{"compound": "(1 0 0) Cd₄AsSe₂I surface", "space_group": "I-42m", "system": "12.4-Å-thick slab", "method": "PBEsol", "surface energy per unit area [J m⁻²]": 0.4}
{"compound": "CaMnAsH", "space_group": "P4/nmm", "system": "neutral missing H atom (v_H), 32 atoms per supercell", "method": "SOGGA", "electronic density of states near the Fermi level (within about 0.4 eV) [states/eV per atom]": 0.670, "spin polarisation near the Fermi level [%]": -8.20, "net spin magnetic moment per cell [μB]": 27.3, "largest on-site spin moment [μB]": 3.366}